CuTaO3 in R-3c by r2SCAN+U+rVV10 => enthalpy of formation -2.35 eV/atom
orthorhombic ZnRh2O5 in Cmcm, #63 by DFT (r2SCAN) => calculated density 6.19 g cm⁻³, formation energy ΔEcp relative to the most competing phases 205 meV atom⁻¹, cohesive energy 4.24 eV/atom